Calculated properties

| crystal | case | method | remark | result |
|---|---|---|---|---|
| displacement of one H₂O from [Mn(HO₂)(H₂O)₅]²⁺(aq) by HO₂⁻(aq) to form [Mn(HO₂)₂(H₂O)₄]⁺(aq) | ligand, in any protonation state: peroxide | PBE0-D3(BJ)/SMD//B3LYP-D4 with no outer waters | the same calculation in ωB97M-V/SMD missed its lab check; the method's mean absolute error on like measurements is 8.8 log units; spin-contaminated | log10 K_assoc at T = 25 °C 18.9 |
| [Ce(H₂O)₈]³⁺(aq) + SO₄²⁻(aq) ⇌ [Ce(SO₄)(H₂O)₇]⁺(aq) + H₂O | ligand, in any protonation state: sulfate | r2SCAN-D4/SMD//B3LYP-D4 with 12 explicit outer waters | the same calculation in ωB97M-V/SMD missed its lab check; the method's mean absolute error on like measurements is 1.9 log units; Ce's f orbital was held fixed, which can move it by several kJ/mol | log10 K_assoc at T = 25 °C 6.0 |
| equilibrium [MoF₅(H₂O)](aq) + F⁻(aq) ⇌ [MoF₆]⁻(aq) + H₂O | - | ωB97M-V/SMD//B3LYP-D4 with no outer waters | this method missed its lab check; the method's mean absolute error on like measurements is 8.1 log units | log10 K_assoc at T = 25 °C 24.3; standard reaction Gibbs energy at 25 °C -138.6 kJ/mol |
| aqueous complex formation ([Ca(H₂O)₉]^2+ + C₂H₄NO₂^- = [Ca(C₂H₄NO₂)(H₂O)₅]^+ + 4 H₂O) | ligand, in any protonation state: glycinate | PBE0-D3(BJ)/SMD//B3LYP-D4 with no outer waters | the same calculation in ωB97M-V/SMD missed its lab check; the method's mean absolute error on like measurements is 8.8 log units | log10 K_assoc at T = 25 °C 10.6 |
| the aqueous equilibrium [Pb(H2O)6]²⁺ + Cl⁻ ⇌ [PbCl(H2O)3]⁺ + 3 H2O | - | LC-ωPBE-D3(BJ)/SMD//B3LYP-D4 with no outer waters | the same calculation in ωB97M-V/SMD missed its lab check; the method's mean absolute error on like measurements is 8.8 log units | log10 K_assoc at T = 25 °C 11.7 |
| the aqueous equilibrium [Ga(H2O)6]³⁺ + NO3⁻ ⇌ [Ga(NO3)(H2O)5]²⁺ + H2O | ligand, in any protonation state: nitrate | LC-ωPBE-D3(BJ)/SMD//B3LYP-D4 with no outer waters | the same calculation in ωB97M-V/SMD missed its lab check; the method's mean absolute error on like measurements is 8.8 log units | log10 K_assoc at T = 25 °C 2.2 |
| complex formation equilibrium [Ga(H₂O)₆]³⁺ + C₃H₁₀N₂ ⇄ [Ga(C₃H₁₀N₂)(H₂O)₄]³⁺ + 2 H₂O in aqueous medium | ligand, in any protonation state: 1,3-diaminopropane | ωB97M-V/SMD//B3LYP-D4 with 12 explicit outer waters plus a DLPNO-CCSD(T) correction found without them | the same calculation in ωB97M-V/SMD missed its lab check; the method's mean absolute error on like measurements is 2.3 log units | log10 K_assoc at T = 25 °C 11.6 |
| equilibrium [ZnCl₂(H₂O)₂](aq) + Cl⁻(aq) ⇌ [ZnCl₃(H₂O)]⁻(aq) + H₂O | - | PBE0-D3(BJ)/SMD//B3LYP-D4 with no outer waters | the same calculation in ωB97M-V/SMD missed its lab check; the method's mean absolute error on like measurements is 8.8 log units | log10 K_assoc at T = 25 °C 8.9 |
| aqueous complexation reaction [In(H₂O)₆]³⁺ + H₂PO₂⁻ = [In(H₂PO₂)(H₂O)₅]²⁺ + H₂O | ligand, in any protonation state: hypophosphite | r2SCAN-D4/SMD//B3LYP-D4 with 12 explicit outer waters | the same calculation in ωB97M-V/SMD missed its lab check; the method's mean absolute error on like measurements is 1.9 log units | log10 K_assoc at T = 25 °C 4.3 |
| the aqueous equilibrium [Ga(H2O)6]³⁺ + C6H5O⁻ ⇌ [Ga(C6H5O)(H2O)5]²⁺ + H2O | ligand, in any protonation state: phenolate | ωB97M-V/SMD//B3LYP-D4 with 12 explicit outer waters | this method missed its lab check; the method's mean absolute error on like measurements is 1.8 log units | log10 K_assoc at T = 25 °C 5.5; standard reaction Gibbs energy at 25 °C -31.2 kJ/mol |
| [Ga(H₂O)₆]³⁺(aq) + S₂O₃²⁻(aq) ⇌ [Ga(S₂O₃)(H₂O)₅]⁺(aq) + H₂O | ligand, in any protonation state: thiosulfate | PBE0-D3(BJ)/SMD//B3LYP-D4 with 12 explicit outer waters | the same calculation in ωB97M-V/SMD missed its lab check; the method's mean absolute error on like measurements is 2.2 log units | log10 K_assoc at T = 25 °C 2.3 |
| aqueous complex formation ([Ni(H₂O)₆]^2+ + C₆H₁₂NO₄^- = [Ni(C₆H₁₂NO₄)(H₂O)₂]^+ + 4 H₂O) | ligand, in any protonation state: bicinate | r2SCAN-D4/SMD//B3LYP-D4 with no outer waters | the same calculation in ωB97M-V/SMD missed its lab check; the method's mean absolute error on like measurements is 8.8 log units | log10 K_assoc at T = 25 °C 18.0 |
| formation of [Ni(C₂H₃O₂)₂(H₂O)₃] and 2 H₂O from [Ni(C₂H₃O₂)(H₂O)₅]⁺ and C₂H₃O₂⁻ in aqueous solution | ligand, in any protonation state: acetate | r2SCAN-D4/SMD//B3LYP-D4 with no outer waters | the same calculation in ωB97M-V/SMD missed its lab check; the method's mean absolute error on like measurements is 8.8 log units | log10 K_assoc at T = 25 °C 6.5 |
| aqueous equilibrium [SnCl3]⁻ + Cl⁻ ⇌ [SnCl4]²⁻ | - | ωB97M-V/SMD//B3LYP-D4 with 12 explicit outer waters | this method missed its lab check; the method's mean absolute error on like measurements is 1.8 log units; a species may have a lower form | log10 K_assoc at T = 25 °C -2.4; standard reaction Gibbs energy at 25 °C 13.8 kJ/mol |
| aqueous-phase ligand substitution step [Hg(NH₃)₂(H₂O)₃]²⁺ + NH₃ ⇄ [Hg(NH₃)₃(H₂O)₂]²⁺ + H₂O | - | PBE0-D3(BJ)/SMD//B3LYP-D4 with no outer waters | the same calculation in ωB97M-V/SMD missed its lab check; the method's mean absolute error on like measurements is 8.8 log units | log10 K_assoc at T = 25 °C 2.9 |
| formation of [Cu(C₄H₁₃N₃)(H₂O)]⁺ from [Cu(H₂O)₄]⁺ and C₄H₁₃N₃ in water with loss of 3 H₂O | ligand, in any protonation state: diethylenetriamine | r2SCAN-D4/SMD//B3LYP-D4 with no outer waters | the same calculation in ωB97M-V/SMD missed its lab check; the method's mean absolute error on like measurements is 8.8 log units | log10 K_assoc at T = 25 °C 18.7 |